DFT results

ordered Sn0.2Si0.8C in Imm2, No. 44, +0.5% biaxial strain in the (001) plane by DFT-PBEsol (remark: doubtful) → static dielectric constant 11.3
SnBeS2 in Cm, No. 8 by PBE+D3(BJ) → static dielectric constant 16.2
ordered Cd0.5Zn0.5S in P-4m2, No. 115, +0.75% biaxial strain in the (001) plane by DFT-PBEsol → static dielectric constant 9.6
GaAlP2 in R3m by r2SCAN+D3(BJ) → static dielectric constant 11.4
GaInO3 in P6_3/mmc, No. 194 by DFT-PBE → static dielectric constant 13.3
MgS2 in R-3m, No. 166, +3% shear strain between [0001] and [1-100] by DFT-PBEsol (remark: doubtful) → static dielectric constant 9.2
Al4P2AsSb in Pm, No. 6 by DFT-PBE (remark: doubtful) → static dielectric constant 11.7
matlockite-type BaFCl in P4/nmm, No. 129, +2.4% biaxial strain in the (001) plane, other dimensions held by DFT-PBE → static dielectric constant 12.5
Ga2AlPAs2 in P3m1, No. 156, -1.5% biaxial strain in the (11-20) plane by DFT (r2SCAN) → static dielectric constant 11.5
wurtzite magnesium oxide by DFT-PBE → static dielectric constant 6.2; vs experiment: MgO (phase not stated): static permittivity = 9.9 (77 K, microwave)
InGaAl2N4 in P-42m, No. 111 by DFT-PBE → static dielectric constant 10.4
Al3P2As in P3m1, No. 156, on the lattice of Ga3P2As by DFT (r2SCAN) → static dielectric constant 9.7